Computed values

ZnO(000-1) contacted by Pt2Sn3 by r2SCAN -> interfacial energy σ 1.13 J m-2
Fe(110) (Im-3m)/Ba3SnO(110) (Pm-3m) interface by r²SCAN+rVV10 -> work of interfacial separation 1.36 J m-2, shortest interatomic distance across the interface 3.06 Å, contact potential difference Φ(Fe) − Φ(Ba3SnO) 3.46 eV
Y4C5(100) (Pbam)/CdSe(110) (F-43m) interface by r²SCAN+rVV10 (remark: this method failed a lab check: work of separation) -> work of interfacial separation 1.24 J m-2
LaMg(110) (Pm-3m)/BaTiO3(11-20) (R3m) contact by r²SCAN+rVV10 with HSE06 band edges (remark: this method failed a lab check: a barrier's change between two metals on one substrate) -> n-type Schottky barrier height 0.24 eV, p-type Schottky barrier height 3.43 eV
AlSb(001) contacted by WB by r²SCAN with HSE06 band edges (remark: this method failed its lab check) -> n-type Schottky barrier height 0.95 eV, p-type Schottky barrier height 0.62 eV
amorphous ZrO2 with a crystalline ScTa overlayer, with 4.5 O/nm² at the interface by r2SCAN (remark: a learned potential made the glass; this method failed its lab check) -> WF_eff 3.511 eV
YOF(0001) (rhombohedral oxyfluoride type)–CuPd(110) interface by r²SCAN+rVV10 with HSE06 band edges -> n-type Schottky barrier height 3.54 eV
Cmcm CrB(021) on P63/mmc K3P(0001) by r²SCAN+rVV10 -> shortest interatomic distance across the interface 1.92 Å, interface dipole potential 4.29 eV